DFT results

RPBE gives a single Co adatom on Cu(100) with W in a quarter of its top layer (remark: not checked against measurements; the adatom is metastable, as it's lower once it enters or rearranges the surface; the adatom is partly embedded, or the surface buckles under it; probably depends on the cell's size; the added element's arrangement is assumed) an E_a for hopping along the second-fastest diffusion direction of 0.601 eV.